r2SCAN meta-GGA run on K2ZnGeO4 [I-4], on the lattice of K2CdGeO4 finished: lowest q = 0 optical phonon frequency ν_opt (minus sign if imaginary) = 70.49 1/cm, direction-averaged optical dielectric constant = 2.922, direction-averaged n(0) = 1.709, linear birefringence (e-ray index minus o-ray index) = -0.031
MACE-MPA-0+D3(BJ) (machine-learned potential) run on P2SSe2 [R-3m] finished: lowest q = 0 optical phonon frequency ν_opt (minus sign if imaginary) = 60.08 1/cm
r2SCAN meta-GGA run on Sr2Ru4Si3Ge [Amm2], at 10 GPa finished: lowest q = 0 optical phonon frequency ν_opt (minus sign if imaginary) = 131.5 1/cm
rVV10 run on InSbGeTe₄ [R3m, no. 160], -1% biaxial strain in the (0001) plane finished: lowest q = 0 optical phonon frequency ν_opt (minus sign if imaginary) = 20.11 1/cm
r2SCAN meta-GGA run on Li₆S₂Se [I4/mmm, no. 139], +1.5% biaxial strain in the (001) plane finished: lowest q = 0 optical phonon frequency ν_opt (minus sign if imaginary) = 119.9 1/cm, direction-averaged optical dielectric constant = 3.743, direction-averaged n(0) = 1.935, linear birefringence (e-ray index minus o-ray index) = -0.005
HSE06 hybrid DFT run on KSrBiBr₆ [P312, no. 149] finished: lowest q = 0 optical phonon frequency ν_opt (minus sign if imaginary) = 21.40 1/cm
B3PW91 run on MgBe₂ZnS₄ [P4̄2m, no. 111], +2% biaxial strain in the (001) plane finished: lowest q = 0 optical phonon frequency ν_opt (minus sign if imaginary) = 120.3 1/cm
r2SCAN meta-GGA run on Cd3MgS3Te [P3m1] finished: lowest q = 0 optical phonon frequency ν_opt (minus sign if imaginary) = 25.32 1/cm
DFT (PBEsol) run on GdYIr₃Ga [R3m, no. 160], at 4 GPa finished: lowest q = 0 optical phonon frequency ν_opt (minus sign if imaginary) = 55.68 1/cm
DFT (PBEsol) run on CGe₂Si₂ [R3m, no. 160] finished: lowest q = 0 optical phonon frequency ν_opt (minus sign if imaginary) = 52.96 1/cm
DFT (PBEsol) run on α-elemental boron finished: lowest q = 0 optical phonon frequency ν_opt (minus sign if imaginary) = 489.3 1/cm, direction-averaged optical dielectric constant = 9.515, direction-averaged n(0) = 3.085, linear birefringence (e-ray index minus o-ray index) = -0.443 [observed: B (beta-rhombohedral, R-3m): electronic permittivity = 8.4 (polycrystal, short-wavelength side of the 21 um absorption band); B (phase not stated): refractive index = 3.2 (at 1000 nm)]
PET-OMat-S (machine-learned potential) run on Y2Zn2Te [P-6m2] finished: lowest q = 0 optical phonon frequency ν_opt (minus sign if imaginary) = 94.30 1/cm
PET-OMat-S (machine-learned potential) run on Ni7Al [I4/mmm], -0.75% biaxial strain in the (100) plane finished: lowest q = 0 optical phonon frequency ν_opt (minus sign if imaginary) = 150.3 1/cm
HSE06 hybrid DFT run on TaRu5 [P-62m] finished: lowest q = 0 optical phonon frequency ν_opt (minus sign if imaginary) = 131.2 1/cm
EAM (force field) run on L12 Ni3Fe [Pm-3m], -3% uniaxial strain along [110], other dimensions held finished: lowest q = 0 optical phonon frequency ν_opt (minus sign if imaginary) = 213.0 1/cm
r2SCAN meta-GGA run on MnTiF6 [Fm-3m], -2% uniaxial strain along [111] finished: lowest q = 0 optical phonon frequency ν_opt (minus sign if imaginary) = -45.01 1/cm